Simulation summary

With r2SCAN meta-GGA, we obtain for a neutral germanium-on-copper antisite (4-fold site) in Cu3GaGe4Y2 (P-4m2, No. 115) (relative to the pure elements, supercell of 30 atoms) a defect formation energy of 2.2 eV.
Calculations on a neutral tin vacancy (site 3 of 6) in Au2CoCu3Sn6 (P3m1, No. 156) (relative to the pure elements, supercell of 36 atoms) with DFT-LDA (remark: doubtful: it includes the strain energy of another functional's geometry) yield a defect formation energy of 1.8 eV.
With r2SCAN meta-GGA, we obtain for a neutral nitrogen vacancy (site 1 of 4) in N7Nb3Ti4 (C2/m, No. 12) (relative to the pure elements, supercell of 42 atoms) a defect formation energy of 2.2 eV.
Calculations on a neutral gallium vacancy (site 4 of 4) in As5Ga4In2P (P3m1, No. 156) (relative to the pure elements, supercell of 36 atoms) with DFT (PBEsol) yield a defect formation energy of 2.0 eV.
Calculations on a neutral O vacancy (next to 1 Si and 3 Zn) in MgZn3Si2O8 (Imm2) (28-atom cell, from the pure elements) with r2SCAN+D4 (remark: doubtful: it includes the strain energy of another functional's geometry) yield a defect formation energy of 5.0 eV.
Calculations on a neutral H interstitial in La6IrP2Se3 (P-1) (36-atom cell, from the pure elements) with DFT (PBEsol) yield a defect formation energy of -0.5 eV.
Calculations on a neutral N interstitial in Hf3Zr4TiN8 (Cm) (48-atom cell, from the pure elements) with PET-OMAD-S (machine-learned potential) yield a defect formation energy of 3.0 eV.
Calculations on a neutral Zn vacancy (site 3 of 4) in Hg2Zn4SeTe5 (Cm) (36-atom cell, from the pure elements) with DFT-LDA yield a defect formation energy of 2.0 eV.
Calculations on a neutral Ni vacancy (next to 10 Ni) in HfNi11P (C2/m) (26-atom cell, from the pure elements) with DFT (PBEsol) yield a defect formation energy of 1.4 eV.
Calculations on a neutral strontium-on-bismuth antisite in Bi2PtSr6 (P-62m, No. 189) (relative to the pure elements, supercell of 27 atoms) with r2SCAN meta-GGA yield a defect formation energy of 4.0 eV.
Calculations on a neutral indium vacancy in GeInN2Zr4 (P-6m2, No. 187) (relative to the pure elements, supercell of 32 atoms) with r2SCAN+D3(BJ) (remark: doubtful) yield a defect formation energy of 2.9 eV.
Calculations on a neutral tungsten vacancy in TaW4 (I4/m, No. 87) (supercell size: 25 atoms, chemical potential limit: Ta-rich) with SevenNet-l3i5 (machine-learned potential) yield a defect formation energy of 3.0 eV.